DFT results

Calculations on B3Co7Gd2(10-13) (P6/mmm) with DFT-r2SCAN yield a surface energy of 2.22 J/m2. Calculations on Bi2Hf6Os(11-20) (P-62m) with DFT-r2SCAN yield a surface energy of 1.37 J/m2.